Simulation summary

formula	space group	case	functional	remark	result
GeCu2O4	C2/c	substitutional chromium impurity at the germanium site, on 1 of 4 sublattice sites	r²SCAN	-	lattice constant a 7.873 Å; lattice constant b 7.883 Å; lattice constant c 6.288 Å; mean distance from the doped site to its 4 nearest neighbours 1.774 Å; change in volume per atom -0.181 %
Sb2Se2Te	R-3m	substitutional tantalum impurity at the antimony site, on 1 of 14 sublattice sites	r2SCAN+rVV10	-	lattice constant a 4.146 Å; lattice constant c 29.14 Å; mean distance from the doped site to its 6 nearest neighbours 2.715 Å; change in volume per atom -0.684 %
CdGeP2 chalcopyrite	-	substitutional selenium impurity at the cadmium site, on 1 of 10 sublattice sites	HSE06	-	lattice constant a 5.819 Å; lattice constant c 10.66 Å; mean distance from the doped site to its 4 nearest neighbours 2.657 Å; change in volume per atom 0.295 %
ThCd2	P6/mmm	substitutional indium impurity at the cadmium site, 4.17% In doping	r²SCAN	-	lattice constant a 5.079 Å; lattice constant c 3.412 Å; mean distance from the doped site to its 3 nearest neighbours 2.960 Å; change in volume per atom -0.079 %
Y4Ag3Zn	P4/mmm	-	r²SCAN	-	lattice constant a 3.602 Å; lattice constant c 14.49 Å
Sc2CoSiGe	C2/m	-	r²SCAN	-	lattice constant a 9.899 Å; lattice constant b 3.950 Å; lattice constant c 9.537 Å
Li4MoO5	P-1	substitutional bromine impurity at the oxygen site (site 2 of 5), on 1 of 20 sublattice sites	r²SCAN	-	lattice constant a 5.087 Å; lattice constant b 5.204 Å; lattice constant c 8.197 Å; mean distance from the doped site to its 6 nearest neighbours 2.496 Å; change in volume per atom 10.11 %
BaLaPd2Sb2	P-3m1	-	r²SCAN	-	lattice constant a 4.607 Å; lattice constant c 9.115 Å
BaAuIn3	Fmm2	-	r²SCAN	-	lattice constant a 6.782 Å; lattice constant b 6.802 Å; lattice constant c 12.08 Å; density 8.091 g/cm³; mean distance to the nearest neighbour 2.953 Å; mean distance from Ba to its 16 nearest neighbours 3.761 Å
AcCdAsO	P4/nmm	-	r²SCAN	-	lattice constant a 4.320 Å; lattice constant c 9.515 Å; density 8.050 g/cm³; mean distance to the nearest neighbour 2.631 Å; mean distance from As to its 4 nearest neighbours 2.773 Å
MgMo2O5	Cmcm	-	r²SCAN	-	lattice constant a 4.000 Å; lattice constant b 9.288 Å; lattice constant c 10.04 Å
SrRu2O6	P-31m	substitutional magnesium impurity at the strontium site, 12.5% Mg doping	r²SCAN	doubtful: the cells may differ in a second way, such as a distortion that only some of them made, so their differences needn't come from the stated change	lattice constant a 5.250 Å; lattice constant c 5.084 Å; change in volume per atom -0.604 %